Compound & Case & Theory & Remark & E_ads before reaction (negative = bound) [eV] & Energy of reaction, separated reactants to product [eV] \\
\hline
Si(100)-(2×1), with one F on each dimer atom & etch step F2(g) → F (on a further Si and a further Si) + F (on the site's own Si), with the surface's Si-Si parted (the first reaction of F2 near the Si-Si back bond of (*Si)2SiF2; once the site has reacted with 1 F2), 1.18 nm² cell & HSE06-D3(BJ)//r²SCAN+rVV10 & not checked against measurements & -0.04 & -5.66 \\